Computed values

When Sn4OSe3 [Pmn21] is calculated with r2SCAN+rVV10, the CBM effective mass is 0.86 mₑ.